MgZnSe2 (Cmmm)
functional: DFT-r2SCAN
me*: 0.18 m0

ordered Sc2Ga2.5Al0.5 (P4/m, tetragonal), neutral Al-on-Ga antisite (9-fold site), 30-atom cell, chemical potentials of the pure elements
functional: DFT-r2SCAN
formation energy E_f: 0.5 eV

Ti2RhN (R-3m)
functional: DFT-PBEsol
B0: 229 GPa

GdAuCu4 (F-43m, cubic)
functional: DFT-PBEsol
a-axis length: 7.040 Å
lab value: a = 7.138 Å (AuBe5 type, 298 K, annealed at 500 C, value read from a graph, X-ray powder diffraction)

NbRh3In2 (P4/mmm, tetragonal)
functional: DFT-HSE06
near-Fermi-level density of states (DOS, window half-width ≈ 0.4 eV): 0.411 states/eV per atom

NbAu4 (R-3m)
functional: DFT-r2SCAN
near-Fermi-level density of states (DOS, window half-width ≈ 0.2 eV): 0.464 states/eV per atom

Sc3FeIn3Ge2 (P31m, trigonal), neutral Sc-on-Ge antisite, 27 atoms/cell
functional: r²SCAN+rVV10
near-Fermi-level density of states (DOS, window half-width ≈ 0.4 eV): 0.596 states/eV per atom

Ca2Ti3PbO10 (P-1, triclinic)
functional: LDA+U
remark: doubtful: it includes the strain energy of another functional's geometry
CaTi2O5–CaPb2O5 mixing energy (P-1 endmembers as reference): 32.06 meV atom⁻¹

CdHg2SeO6 (P-1, triclinic)
functional: mBEEF
theoretical direct band gap: 1.630 eV

SrCa2WN4 (Pmn21), neutral Sr vacancy, 32-atom cell
functional: DFT-r2SCAN
total spin moment per cell: 2 μ_B
largest single-site spin moment (m_max): 0.372 μ_B

orthorhombic SiP2 (Pnma), sheet, 3 layers
functional: r²SCAN+D3(BJ)
valence band maximum below the vacuum level: 5.8 eV

Sr2Au3Ga (Pmm2, orthorhombic)
functional: mBEEF
near-Fermi-level density of states (DOS, window half-width ≈ 0.4 eV): 0.499 states/eV per atom

(100) BaZnAl3 surface (I-4m2, tetragonal), 13.4 Å thin film
functional: MACE-MPA-0 (machine-learned potential)
surface energy σ: 0.7 J/m^2

CdIn7Sn (Fmm2, orthorhombic)
functional: SevenNet-0 (machine-learned potential)
V/N: 27 Å3/atom

Ba4SeSTe2 (Pmm2)
functional: DFT-PBEsol
V/N: 38 Å3/atom

ordered Mg0.25Cd0.5Zn0.25Se (P3m1, trigonal)
functional: DFT-HSE06
theoretical band gap: 1.9 eV

TiCo7Ni (Imm2, orthorhombic)
functional: SevenNet-0 (machine-learned potential)
V/N: 11 Å3/atom

Mg2LaZn2Sn2 (R-3m), (11-20) surface, 9.4 Å film
functional: DFT-PBEsol
vacuum work function: 3.9 eV

1T-PtSe2 (P-3m1), Be substituting for Pt, 1 in 9
functional: DFT (LDA)
near-Fermi-level density of states (DOS, window half-width ≈ 0.4 eV): 0.282 states/eV per atom

LaPtBi (P63mc), neutral La vacancy, 54-atom cell, from the pure elements
functional: DFT-r2SCAN
formation energy E_f: 3.5 eV

Ba3OS2 (P-3m1, trigonal), neutral Ba-site vacancy (next to 3 O and 3 S), 24 atoms/cell
functional: r²SCAN+rVV10
total spin moment per cell: 2 μ_B
largest single-site spin moment (m_max): 0.185 μ_B

InGa4P2As3 (I-4m2), (100) surface, 4.0 Å film
functional: DFT-r2SCAN
valence band maximum below the vacuum level: 5.5 eV

ScAl2 (P63/mmc, hexagonal), Sc-site Y, 1 in every 12 substituted
functional: DFT-HSE06
ΔE_sub: -0.1 eV

LiCd2GaSe4 (I-4, tetragonal), Li-site Pb, 1 in every 4 substituted
functional: DFT-HSE06
theoretical largest spacing between adjacent energy levels near the Fermi level: 1.195 eV
theoretical electronic gap between occupied and empty levels: 0.000 eV

Y3PtPd2In3 (P31m), neutral H interstitial, 27-atom cell, from the pure elements
functional: MS-B86bl
remark: doubtful: it includes the strain energy of another functional's geometry
formation energy E_f: -0.3 eV

La2CoNiO6 (R-3)
functional: DFT-PBEsol
remark: doubtful: the moment doesn't fit the electron count, so bands are partly filled on this k-mesh
near-Fermi-level density of states (DOS, window half-width ≈ 0.4 eV): 0.532 states/eV per atom
spin polarisation of the electronic states near the Fermi level: -46.94 %
largest single-site spin moment (m_max): 0.991 μ_B

(101) Nb5Ir4Rh surface (P4/mmm, tetragonal), 8.4 Å thin film
functional: DFT-r2SCAN
average distance from each atom to its closest neighbor: 2.672 Å
slab thickness between the outermost nuclei: 7.699 Å
closest atom–atom distance: 2.593 Å

LiIrGa2 (Fm-3m)
functional: DFT-PBEsol
near-Fermi-level density of states (DOS, window half-width ≈ 0.4 eV): 0.408 states/eV per atom

AgCu2Al (P4mm, tetragonal), neutral Ag-on-Cu antisite (8-fold site), 32 atoms/cell
functional: HISS
near-Fermi-level density of states (DOS, window half-width ≈ 0.4 eV): 0.196 states/eV per atom

RbAgO2 (Cmcm, orthorhombic), O-site Cl, 1 in every 16 substituted
functional: DFT-PBEsol
total spin moment per cell: 1 μ_B
largest single-site spin moment (m_max): 0.340 μ_B

CoCu (R-3m)
functional: EAM (force field)
c44: 47.25 GPa
Poisson's ratio νH in the Hill approximation: 0.322
vL (polycrystal): 4.953 km/s
vt (polycrystal): 2.540 km/s
Debye temperature ΘD from the average sound velocity: 375.3 K

Pd7In, (100)-oriented film, thickness of about 8 Å, with substitution of the outermost In by Mg
functional: HISS
vacuum work function: 4.9 eV